Calculated properties

- bare rutile TiO2(110), etch step CCl4(g) → CCl2 (on 1 O) + 2 Cl (each on 1 Ti) (CCl4 breaking its C-Cl bond), 1.15 nm² cell: r2SCAN+rVV10 (remark: sensitive to the slab's thickness; the saddle may be that of another motion) change in zero-point energy from the adsorbed state to the transition state -0.01 eV, zero-point correction to the apparent activation barrier, measured from the separated reactants 0.01 eV
- gas-phase formation of BBr2CH2CH3 and Zn(C2H5)Br from BBr3 and Zn(C2H5)2 via ligand exchange: transition-state theory with Eckart tunneling on r2SCAN-D4//ωB97X-D3(BJ) (remark: not checked against measurements) log10 of the high-pressure-limit rate constant (cm³ molecule⁻¹ s⁻¹) at 100 °C -16.3, log10 of the high-pressure-limit rate constant (cm³ molecule⁻¹ s⁻¹) at 200 °C -16.2, log10 of the high-pressure-limit rate constant (cm³ molecule⁻¹ s⁻¹) at 300 °C -16.0, log10 of the high-pressure-limit rate constant (cm³ molecule⁻¹ s⁻¹) at 400 °C -15.9
- 4H-SiC [P63mc], substitutional Be on the C site, on the quasi-cubic site of C, net spin 1 μB at charge -1 and 0 μB at charge -2: HISS (remark: the same atoms are lower as another defect; such barriers missed their lab check, and real ones can be far lower) classical electron-capture energy barrier from the crossing of the configuration-coordinate curves, initial charge -1 0.25 eV, activation barrier for capture of an electron at charge -1, Marcus model 0.23 eV, ΔEb for h⁺ capture (Marcus), initial charge state -2 2.43 eV
- octafluorocyclobutane adsorbed on bare Cu2O(111), coverage 0.81 per nm², intact: ωB97M-V//r2SCAN+rVV10 (remark: not checked against measurements; the surface is metastable, as it has a lower form) Ead (negative values indicate attraction to the surface) -0.44 eV
- gaseous MoHF5, name: pentafluorohydridomolybdenum: binary-encounter-Bethe (BEB) theory on Hartree-Fock orbitals with an ωB97M-V threshold (remark: not checked against measurements; Hartree-Fock's electronic state may differ from DFT's) total electron ionization cross section at 200 eV 7.78 Å², total electron ionization cross section at 500 eV 5.28 Å², total electron ionization cross section at 1000 eV 3.40 Å²
- surface reaction Al(C2H5)2(ads) + RhCl(CO)2(ads) → Al(C2H5)2Cl(ads) + Rh(CO)2(ads) on Al/Rh-terminated RhAl(110): rev-vdW-DF2 breaking Rh-Cl bond distance at the TS 2.48 Å, transition-state Al–Cl distance for the bond being formed 3.75 Å, magnitude of the TS imaginary frequency with the slab atoms held fixed 26 cm^-1, net atomic Bader charges summed over the adsorbate in the transition state -0.63 e, ZPE difference between transition state and initial state -0.03 eV
- O diffusion along the Σ3 (110) twist grain boundary in bcc Mo: r²SCAN (remark: this method missed its lab check) E(substitutional O) − E(most stable O state there) 1.27 eV, E(O_i) − E(most stable O state there) 0.00 eV
- EtCOOH adsorbed on Si(100)-(2×1), with one Cl on each dimer atom, coverage 0.85 per nm², intact: HSE06-D3//r2SCAN+rVV10 (remark: not checked against measurements; at best metastable, as a reacted form is lower in r2SCAN+rVV10) Ead (negative values indicate attraction to the surface) -0.29 eV
- Ti5Si3 [P63/mcm], 0.2 at.% excess Si: r2SCAN + transition-state theory with r2SCAN vibrations (remark: this method missed its lab check on diffusion in compounds; uses lower magnetic states in which it wasn't relaxed; a lower path may exist) Ea(Si, ∥ c, 300 °C) for net transport, non-tracer 2.52 eV, log10 of the mass-transport (non-tracer) diffusion coefficient of Si along the c axis in cm²/s at 100 °C -36.3, log10 of the mass-transport (non-tracer) diffusion coefficient of Si along the c axis in cm²/s at 300 °C -24.4, log10 of the mass-transport (non-tracer) diffusion coefficient of Si along the c axis in cm²/s at 400 °C -21.1, c-axis diffusion prefactor D0 for net mass transport of Si (non-tracer) 0.005 cm²/s, activation volume for net-transport (non-tracer) diffusion of Si along the c axis 0.25 atomic volumes
- gaseous HCN, name: hydrogen cyanide: ωB97M-V//ωB97X-D3(BJ) ΔE for cation relaxation from the neutral equilibrium structure -0.20 eV
- dissociation of MoO2Cl2* into MoO2Cl* and Cl* on the Si-terminated (112) surface of tetragonal MoSi2 precovered with 8.1 Cl atoms/nm², 1.24 nm² cell: r2SCAN+rVV10//rev-vdW-DF2 (remark: the same calculation in rev-vdW-DF2 missed its lab check on clean surfaces' barriers; the layer has a lower arrangement that the search missed; the surface itself rearranges; the layer rearranges into a higher form than its reference, and a lower one may exist; may include a further rebuilding of the surface; no saddle was found on the path) maximum energy along the proposed reaction path, relative to the gas-phase reactant -0.81 eV, change in energy of the proposed path's highest point on going from the clean to the covered surface, both measured from the gas 2.46 eV
- bare Ru(0001), reaction Hf(MeCp)2Me(OMe) → C14H19HfO* + H* (by C-H scission; Hf(MeCp)2Me(OMe) = methoxo(methyl)bis(methylcyclopentadienyl)hafnium) at a full inhibitor layer of aniline (bound by aniline → C6H6N* + ½ H2; 1.9 per nm²), less one molecule per cell,, 1.57 nm² cell, gas at 10 Pa: transition-state theory on r2SCAN+rVV10 (remark: not checked against measurements; an unconfirmed saddle; assumes that the H is carried off; other bonds change too; with estimated vibrations) log10 of the net rate per site in s⁻¹ at 150 °C, ignoring competing reactions 4.1, log10 of the net rate per site in s⁻¹ at 250 °C, ignoring competing reactions 4.1, log10 of the net rate per site in s⁻¹ at 350 °C, ignoring competing reactions 4.0
- interstitial molecular O2 in amorphous indium zinc oxide (In:Zn = 1:3), mean over sites beside voids: HSE06 (relaxed in HSE06) (remark: a learned potential made the glass; not checked against measurements, and a related check on crystals missed) effective U parameter (correlation energy) 0.42 eV
- gaseous VOF, name: fluorooxovanadium: ωB97M-V//ωB97X-D3(BJ) contribution of vanadium 4s atomic orbitals to the molecular orbital holding the excess electron in the relaxed anion 57 %, contribution of vanadium 3d atomic orbitals to the molecular orbital holding the excess electron in the relaxed anion 24 %, contribution of oxygen 2p atomic orbitals to the molecular orbital holding the excess electron in the relaxed anion 6 %, residual weight of the relaxed anion's extra-electron orbital after projecting out the occupied free-atom shells 12 %, excess-electron orbital RMS radius (optimised anion) 1.9 Å
- zinc-blende CdS, substitutional P on the S site: DD-RSH-CAM (remark: a charge may not be stable; this method missed its lab check on levels) free-to-bound emission linewidth at 300 K (electron capture in charge state 0) 0.39 eV
- gaseous Ir(CO)(PF3), name: carbonyl(trifluorophosphine)iridium: ωB97M-V//ωB97X-D3(BJ) ΔE for cation relaxation from the neutral equilibrium structure -0.60 eV, anion energy change on optimisation from the neutral molecule's geometry -0.86 eV
- addition MoO2Br2(g) + NH3(g) → MoO(NH2)(OH)Br2(g): PW6B95-D3(BJ)//ωB97X-D3(BJ) (remark: not checked against measurements) ΔHr(T = 298 K) 23.8 kJ mol⁻¹
- amorphous multicomponent oxide with In, Ga and Zn cations in a mole ratio of 4:2:3, Ga atom (neighbours O at 1.82, 1.84 and 1.96 Å; H at 1.59 Å; nearest metal In at 3.20 Å; 1.59 Å from the defect) at an O vacancy holding two H (charge +2; as one H on metal and a hydroxyl; the missing O was bonded to 2 In and 2 Ga; nearest metals Ga at 1.8 Å, Ga at 2.2 Å, In at 2.4 Å, In at 2.5 Å and Zn at 3.5 Å): LAK ΔSCF on r2SCAN geometries (remark: not checked against measurements; a learned potential made the glass; without the cell's charged background, about 0.2 eV higher per unit of positive charge) gallium 2p core-level binding energy minus its mean value in the film without defects 0.62 eV
- gas-phase reaction SiH3(NHEt) → SiH3(NH2) + C2H4: transition-state theory on ωB97M(2)//PBE0-D3(BJ) (remark: not checked against measurements) base-10 logarithm of the high-pressure limiting rate constant (in s⁻¹) at 200 °C -20.1, base-10 logarithm of the high-pressure limiting rate constant (in s⁻¹) at 300 °C -14.3, base-10 logarithm of the high-pressure limiting rate constant (in s⁻¹) at 400 °C -10.1
- TiN [Fm-3m], in uniaxial strain normal to (100), lateral lattice held: PBEsol (remark: past the first instability in r2SCAN) true stress in tension at 9% strain 34.3 GPa, true stress in tension at 12% strain 37.8 GPa, true stress in tension at 15% strain 38.7 GPa, true stress in tension at 18% strain 38.0 GPa, true stress in tension at 21% strain 36.4 GPa
- clean m-ZrO2(-111), surface O atom (bonded to 3 Zr, and to Hf of the adsorbate; 0.3 Å below the adsorbate-free surface's top heavy atom) beside intact adsorbed HfCp(NMe2)3, coverage 0.75 per nm²: r2SCAN ΔSCF on r2SCAN+rVV10 geometries (remark: its lab check passed, but had no case like this) O 1s core-level binding energy (CLBE, from the surface's pre-adsorption vacuum level, aligned to one measured peak) 534.94 eV, O 1s core-level shift with respect to the substrate line -0.20 eV, O 1s initial-state shift vs. the substrate line -0.11 eV, final-state contribution to the O 1s core-level shift relative to the substrate peak -0.09 eV
- tetragonal P42/nmc HfO2 with Gd substituting 12.5% of the cation sites and charge-compensating vacancies on 3.12% of the O sites, clamped to the polar phase's (001) plane at +2% biaxial strain, in its own lowest orientation, one quasi-random Hf28Gd4O62 cell: r2SCAN+rVV10 (remark: not checked against measurements; the tetragonal cell is distorted, and is tetragonal only on average) shortest edge length of the pseudo-cubic unit cell 5.079 Å, second-longest pseudocubic lattice parameter 5.166 Å, long-axis lattice parameter of the pseudocubic cell 5.361 Å
- gas-phase dissociative ionization e⁻ + SnCl3(NHtBu) → SnCl3 + NHtBu⁺ (rearranged) + 2 e⁻: PBE0-D3(BJ)//ωB97X-D3(BJ) (remark: not checked against measurements) thermochemical reaction threshold ΔE(0 K) 7.67 eV
- InGaZnO4 quenched into the amorphous state at 3 K ps⁻¹, O atom (bonded to 1 In and 3 Zn; 2.98 Å from the defect) at an O vacancy (charge 0; the missing O was bonded to 1 In, 1 Ga and 1 Zn; nearest metals In at 1.7 Å, Zn at 2.0 Å, Ga at 2.1 Å, Zn at 2.8 Å and Ga at 3.1 Å): r²SCAN (remark: not checked against measurements; a learned potential made the glass; it may ionize in a larger cell; with the core hole its sign may differ) O 1s binding energy shift in the initial-state approximation, relative to the O mean in the pristine film 0.21 eV, initial-state contribution to the O 1s binding energy shift, referenced to the same atom with no defect present -0.02 eV
- gas-phase electron-impact dissociative ionization e + TaF4(NH2) → TaF3(NH2)⁺ + F + 2e: r2SCAN-D4//ωB97X-D3(BJ) (remark: not checked against measurements) thermochemical reaction threshold ΔE(0 K) 13.01 eV
- HfO2 [Pca21], interstitial Ag: r²SCAN (remark: this charge state isn't settled) nearest-neighbour Ag–O distance, charge state -3 2.34 Å
- amorphous Si3N4 with 4.3 NH2 and 4.3 NH per nm², reaction N-H* + Ru(PhEt)(Et-chd) → N-Ru(Et-chd)(PhEt·H)* (Ru(PhEt)(Et-chd) = (1-ethyl-1,4-cyclohexadiene)(ethylbenzene)ruthenium) at a full inhibitor layer of acetic acid (bound by AcOH + NH2* → C2H3O2* + NH3; 4.3 per nm²), less one molecule per cell,, 1.16 nm² cell: r2SCAN+rVV10 (remark: a spectator ligand has slipped on or left its metal; an unconfirmed saddle; one patch of a glass that a learned potential made; the slab has a lower form) transition-state H–C distance (reacting atoms) 2.21 Å, transition-state Ru–N distance (reacting atoms) 2.16 Å, transition-state N–H distance (reacting atoms) 1.57 Å, transition-state Ru–C distance (reacting atoms) 2.14 Å
- the Al adatom on Al/Ti-terminated L10 TiAl(101), ideal cut: RPBE (remark: the same calculation in r2SCAN missed its lab check on pure metals' adatoms; uses lower magnetic states in which it wasn't relaxed) Em (∥ [010]) 0.02 eV, Arrhenius activation energy for diffusion (formation + migration) in direction [010], stoichiometric material at 300 °C 1.16 eV, activation energy for migration across [010] 0.12 eV, diffusion activation energy normal to [010], including the defect formation energy, for the stoichiometric crystal at 300 °C 1.26 eV
- SrTiO3 perovskite (1 Y replacing Ti, 1 H interstitial, 8-f.u. cell), lowest arrangement found, stress-free, space group P1: HSE06 on r2SCAN+rVV10 geometries (remark: not checked against measurements) theoretical Eg 3.7 eV
- an isolated pair of neutral Mg and W atoms, lowest electronic state found, relative to the separate atoms: scalar-relativistic CCSD(T) (remark: not checked against measurements; lacks spin-orbit coupling, which matters here; less sure, as one determinant describes the pair poorly) interatomic potential energy U(r) at r = 0.9 Å 164.9 eV
- Sn_Ga in free-standing monolayer GaS: HSE06 (remark: such values missed their lab check) trap level Et − Ev (0/1+) 2.10 eV, trap depth Ec − Et (0/1+) 1.13 eV, vacuum-aligned ε(+1/0) -4.67 eV, trap level Et − Ev (1-/0) 2.65 eV, trap depth Ec − Et (1-/0) 0.59 eV, vacuum-aligned ε(0/-1) -4.12 eV
- gas-phase ion-pair formation e⁻ + SiMe3(NMe2) → SiMe2(NMe2)⁺ + CH3⁻ + e⁻: ωB97M-V//ωB97X-D3(BJ) (remark: not checked against measurements) thermochemical reaction threshold ΔE(0 K) 9.20 eV